DFT results

Compound & Symmetry & System & Theory & Remark & Result \\
\hline
Au3Ag2In2 & C2/m & - & DFT (r2SCAN) & - & average DOS within approximately ±0.2 eV of the Fermi level 0.296 states/eV per atom \\
Ir$_{2}$Rh$_{3}$ & P2$_{1}$/m & (010) surface, 5.7 Å film & hybrid DFT (HSE06) & - & calculated band-gap energy 0.00 eV \\
AlPtZn$_{2}$ & P6$_{3}$/mmc & germanium dopant on an aluminum site, 1 in 8 & hybrid DFT (HSE06) & - & substitution energy 0.87 eV \\
Co$_{8}$Mn & I4/mmm & - & MEAM (force field) & without LO-TO splitting & highest optical phonon frequency at Γ 245 cm-1 \\
AgC$_{2}$GaV$_{4}$ & P-6m2 & (11-20) surface, 5.8 Å film & DFT (PBEsol) & - & WF 3.89 eV \\
CuIr & P4/nmm & - & DFT (r2SCAN) & - & average volume per atom 13.0 Å^3/atom \\
InPdPt & C2/m & neutral antisite platinum on the palladium sublattice, 36-atom cell, from the pure elements & DFT (r2SCAN) & - & formation energy E$_{f}$ 0.16 eV \\
AsPdRu & F-43m & (110) surface, 6.1 Å film & DFT (r2SCAN) & - & average DOS within approximately ±0.2 eV of the Fermi level 0.776 states/eV per atom \\
Mg2CdO3 & Cc & neutral O vacancy (site 1 of 3), 36-atom cell, from the pure elements & DFT (r2SCAN) & - & formation energy E$_{f}$ 4.03 eV \\
ordered ZnSi$_{0.75}$Ge$_{0.25}$O$_{3}$ & R3 & - & DFT (r2SCAN) & - & electron effective mass 0.32 m_e \\
F$_{3}$InV & Pm-3m & titanium dopant on a vanadium site, 1 in 6 & DFT (r2SCAN) & - & unit-cell parameter a 4.185 Å; ⟨d⟩ from the doped site to its 6 NNs 2.110 Å; atomic volume change ΔΩ/Ω$_{0}$ 0.696 % \\
CaSe2O5 & C2/c & neutral Cu interstitial, 32-atom cell & r2SCAN+D3(BJ)-ATM & doubtful: differences from other cells or methods may come from unequal k-meshes, smearings or other settings & maximum local spin moment 0.175 Bohr magnetons \\
C$_{5}$Zr$_{6}$ & C2/m & (110) surface, 14.2 Å film & hybrid DFT (HSE06) & - & average DOS within approximately ±0.2 eV of the Fermi level 0.318 states/eV per atom \\
chi-Co$_{3}$W & - & gallium dopant on a cobalt site, 5.56% Ga & DFT (PBEsol) & - & net spin magnetisation per cell 0.000 Bohr magnetons; maximum local spin moment 0.000 Bohr magnetons \\
lithium cuprate & C2/m & selenium dopant on an oxygen site, 1 in 12 & hybrid DFT (HSE06) & doubtful: it includes the strain energy of another functional's geometry & substitution energy 3.74 eV \\
MgZn3SSe3 & Cm & (010) surface, 4.0 Å film & PET-OMAD-S (machine-learned potential) & - & surface formation energy 0.36 J/m2 \\
Cu$_{2}$InMg & P6$_{3}$/mmc & (11-20) surface, 10.9 Å film & DFT (LDA) & doubtful & average DOS within approximately ±0.2 eV of the Fermi level 0.394 states/eV per atom \\
H$_{6}$KRuY & F-43m & neutral antisite yttrium on the ruthenium sublattice, 72-atom cell & hybrid DFT (HSE06) & doubtful: two programs disagree under PBEsol & maximum local spin moment 0.141 Bohr magnetons \\
GaAl4N2As3 & R3m & - & DFT (PBEsol) & - & average volume per atom 17.6 Å^3/atom \\
Au$_{4}$HfMg$_{3}$ & P4/mmm & (110) surface, 9.1 Å film & DFT (PBEsol) & - & WF 4.12 eV \\
NNi$_{6}$Zn$_{2}$ & Fm-3m & (111) surface, 12.5 Å film & r2SCAN+rVV10 & doubtful: it includes the strain energy of another functional's geometry & surface formation energy 2.19 J/m2 \\
L12 Rh$_{3}$V & - & - & DFT (r2SCAN) & - & E$_{form}$ -0.42 eV/atom \\
Ba4ZnHgO6 & Cc & - & MACE-MPA-0 (machine-learned potential) & - & E$_{mix}$ (ref. Ba$_{2}$ZnO$_{3}$ and Ba$_{2}$HgO$_{3}$, both C2/c) 10.12 meV/atom \\
CuNb$_{4}$Si & P4/mcc & gold dopant on a copper site, 1 in 4 & r2SCAN+SOC & - & average DOS within approximately ±0.4 eV of the Fermi level 0.829 states/eV per atom \\
Sc4IrCoNi2 & R-3m & (11-20) surface, 6.6 Å film & BLYP & - & average DOS within approximately ±0.2 eV of the Fermi level 0.740 states/eV per atom \\
CdTe$_{6}$Zn$_{5}$ & P3m1 & antimony dopant on a zinc site (site 4 of 5), 1 in 15 & DFT (PBEsol) & doubtful & maximum local spin moment 0.026 Bohr magnetons \\
LuNaO$_{8}$Pd$_{6}$ & Pm-3 & neutral native oxygen interstitial, 32-atom cell, from the pure elements & optB86b-vdW & doubtful: it includes the strain energy of another functional's geometry & formation energy E$_{f}$ 2.33 eV \\
B$_{2}$Nb$_{3}$ & P4/mbm & yttrium dopant on a niobium site (6-fold site), 1 in 18 & hybrid DFT (HSE06) & - & substitution energy 2.89 eV \\
Pb$_{6}$S$_{5}$Te & P2/m & - & HSEsol+SOC & doubtful: the gap is so narrow that the bands may be crossed or inverted & calculated band-gap energy 0.06 eV \\
RuPtNi2 & P4/mmm & - & WC & - & average DOS within approximately ±0.2 eV of the Fermi level 1.121 states/eV per atom \\
Si$_{4}$TiV & C2/m & neutral vacant vanadium site, 36-atom cell & DFT (r2SCAN) & - & average DOS within approximately ±0.4 eV of the Fermi level 0.348 states/eV per atom \\
AsSY & Pnma & (010) surface, 3.8 Å film & hybrid DFT (HSE06) & - & CBM depth below vacuum 4.52 eV \\